Computed values

When F_O in Sc3ZnO in Pm-3m, #221 (1-in-7 replacement) is calculated with r2SCAN+rVV10, the DOS near EF (about ±0.4 eV) is 0.458 states/eV per atom.
When a neutral Co vacancy (site 1 of 2) in Ti5Co4Pd in P4/mmm (40-atom cell) is calculated with PBEsol (remark: doubtful), the DOS near EF (about ±0.4 eV) is 1.180 states/eV per atom and the net spin magnetisation per cell is 4.924 μB.